Formula  Symmetry  System  Method  Cell volume per atom [A^3/atom]
ScYO₂  R-3m  -  r²SCAN+D3(BJ)  17
Zr4B2TeSe  P-6m2  -  TPSS  18
PdCuIn2  P-3m1  -  DFT (LDA)  19
CaCuAl  P-62m  -  DFT (LDA)  19
LiAu  I4₁/amd  -  hybrid DFT (HSE06)  16
Ga₂S₂Te  Cc  +1.5% uniaxial strain parallel to [100]  PET-MAD-S 1.6 (machine-learned potential)  26
PtCuIr₂  Fm-3m  -  r²SCAN+D3(BJ)  14
Ni₂CuAgO₄  P-6m2  -  DFT (r2SCAN)  11
NiZr₂S₄  Cm  -  r²SCAN+rVV10  19
Ni2AgAl  Fmmm  -  DFT (PBEsol)  13
ordered InP₀.₅As₀.₅  R3m  -  PET-MAD-S 1.6 (machine-learned potential)  27
Ta2NiAl3  P63/mmc  -  rev-vdW-DF2  15